Computed values

Ca2AuAg (Fm-3m), Pb substituting for Au, 1 in 8
functional: r²SCAN+SOC
density of states within about 0.4 eV of the Fermi level: 0.533 states/eV per atom

Br2 I2 O1 W1 (C2/m), tellurium on the bromine site, 1 out of 10
functional: r²SCAN+rVV10
density of states within about 0.4 eV of the Fermi level: 0.302 states/eV per atom

Al1 Cu1 Ti1 (P-6m2), neutral aluminum antisite on the copper site, 36-atom host supercell
functional: r2SCAN meta-GGA
density of states within about 0.4 eV of the Fermi level: 0.652 states/eV per atom

Ni4 Pd3 Pt1 Si8 (Pm), cobalt on the nickel site (10-fold site), 1 out of 8
functional: HSE06 hybrid DFT
density of states within about 0.4 eV of the Fermi level: 0.203 states/eV per atom

Sr2CaCu2 (P4/mbm), neutral Ar interstitial, 30-atom cell
functional: SG4
density of states within about 0.4 eV of the Fermi level: 0.688 states/eV per atom

Ru2CoAl3 (P4/nmm)
functional: HSE06 hybrid DFT
density of states within about 0.4 eV of the Fermi level: 0.359 states/eV per atom

La1 Pd1 (Pnma), zirconium on the lanthanum site, 12.5% Zr substitution
functional: DFT (PBEsol)
density of states within about 0.4 eV of the Fermi level: 0.766 states/eV per atom

C40 TaSi2 (P6422), Au substituting for Ta, 16.7% Au
functional: AM05
density of states within about 0.4 eV of the Fermi level: 0.303 states/eV per atom

Ga1 Pd2 Sr1 (R-3m), neutral strontium vacancy (16-fold site), 48-atom host supercell
functional: r²SCAN-L
density of states within about 0.4 eV of the Fermi level: 0.408 states/eV per atom

Ni2 Zr5 (P-1)
functional: DFT (PBEsol)
density of states within about 0.4 eV of the Fermi level: 1.185 states/eV per atom

Ag9Ga2Sn16 (I4mm), middle pair
functional: r2SCAN meta-GGA
density of states within about 0.4 eV of the Fermi level: 0.379 states/eV per atom

Au1 Cu2 Hf3 Zn3 (P31m), zirconium on the hafnium site, 1 out of 9
functional: r2SCAN meta-GGA
density of states within about 0.4 eV of the Fermi level: 0.546 states/eV per atom

Ir3 Si1 (I4/mcm)
functional: MS-PBEl
density of states within about 0.4 eV of the Fermi level: 0.574 states/eV per atom

Ag1 Au5 Ca1 La2 (Amm2)
functional: vdW-DF2
density of states within about 0.4 eV of the Fermi level: 0.639 states/eV per atom

ordered Ta₀.₅Nb₀.₅SiP (P4mm)
functional: TM
density of states within about 0.4 eV of the Fermi level: 0.236 states/eV per atom

In3 Sc12 Ti1 (P4/mmm), aluminum on the indium site (site 1 of 2), 1 out of 6
functional: HSE06 hybrid DFT
density of states within about 0.4 eV of the Fermi level: 1.024 states/eV per atom

TaCoTe2 (P21/c), P substituting for Te (5-fold site), 1 in 16
functional: rVV10
density of states within about 0.4 eV of the Fermi level: 0.771 states/eV per atom

Hf6 N8 Nb1 Zr1 (C2)
functional: OFR2
density of states within about 0.4 eV of the Fermi level: 0.304 states/eV per atom

Sc2 Se1 (P6₃/mmc), sulfur on the selenium site, 1 out of 8
functional: HSE06 hybrid DFT
remark: doubtful: the cells may differ in a second way, such as a distortion that only some of them made, so their differences needn't come from the stated change
density of states within about 0.4 eV of the Fermi level: 0.877 states/eV per atom

Mo3 S6 Se2 Ta1 (P-6m2), phosphorus on the sulfur site (site 3 of 3), 1 out of 18
functional: r²SCAN+SOC
density of states within about 0.4 eV of the Fermi level: 0.267 states/eV per atom

Al3 Zn4 (P6₃/m), neutral aluminum antisite on the zinc site (next to 3 Al and 9 Zn), 28-atom host supercell
functional: r2SCAN meta-GGA
density of states within about 0.4 eV of the Fermi level: 0.346 states/eV per atom

Ga1 Ge1 Mn1 (P4/nmm), arsenic on the germanium site, 1 out of 8
functional: HSE06 hybrid DFT
density of states within about 0.4 eV of the Fermi level: 0.282 states/eV per atom
spin polarisation near the Fermi level: -3.72 %
net spin moment of the cell: 31.07 μB
largest spin moment on one atom: 4.074 μB

Ba2 Ga4 Pd3 Sn1 (C222), potassium on the barium site, 1 out of 6
functional: r2SCAN meta-GGA
density of states within about 0.4 eV of the Fermi level: 0.481 states/eV per atom

In2 S1 (R-3m), thallium on the indium site (3-fold site), 1 out of 16
functional: r²SCAN+SOC
density of states within about 0.4 eV of the Fermi level: 0.314 states/eV per atom

Ga1 Ge1 In1 Te3 (P3m1), neutral tellurium vacancy (next to 3 Ga and 3 In), 24-atom host supercell
functional: r2SCAN meta-GGA
density of states within about 0.4 eV of the Fermi level: 0.361 states/eV per atom

CuPtCo2O4 (P2/m)
functional: r2SCAN meta-GGA
density of states within about 0.4 eV of the Fermi level: 0.239 states/eV per atom
energy of mixing from PtCoO2 and CuCoO2 in the R-3m structure: 27.18 meV/atom

Ag1 Cu2 Mn1 Se4 (I-42m)
functional: r²SCAN+rVV10
density of states within about 0.4 eV of the Fermi level: 0.659 states/eV per atom
spin polarisation near the Fermi level: 26.38 %
largest spin moment on one atom: 3.711 μB

Ca2 O8 Ru3 (P1), vanadium on the ruthenium site (site 2 of 3), 1 out of 6
functional: DFT (PBEsol)
density of states within about 0.4 eV of the Fermi level: 0.429 states/eV per atom
spin polarisation near the Fermi level: -4.76 %
net spin moment of the cell: 0.969 μB
largest spin moment on one atom: 0.751 μB

Co1 Ni3 Pd1 (Imm2)
functional: BEEF-vdW
density of states within about 0.4 eV of the Fermi level: 1.300 states/eV per atom
spin polarisation near the Fermi level: -71.37 %
largest spin moment on one atom: 1.819 μB

Cu1 La1 O3 (R-3c)
functional: r²SCAN+SOC
density of states within about 0.4 eV of the Fermi level: 0.249 states/eV per atom

Au1 La2 Sb4 (P-4m2), tin on the antimony site (site 2 of 3), 6.25% Sn substitution
functional: r2SCAN meta-GGA
density of states within about 0.4 eV of the Fermi level: 0.424 states/eV per atom

ordered YCu₂Ga₀.₅Al₁.₅ (P-4m2), silicon on the gallium site, 1 out of 4
functional: DFT-LDA
density of states within about 0.4 eV of the Fermi level: 0.476 states/eV per atom